Computed values

Task: estimate the DFT (PBEsol) result for Sn substituting for Al at the Σ3 (111)[1-10] symmetric tilt grain boundary in CsCl-type IrAl (one solute atom per 0.62 nm²) (remark: not checked against measurements).
Answer: impurity segregation energy at the most favourable site with respect to a substitutional lattice site in bulk IrAl (negative = exothermic) -2.43 eV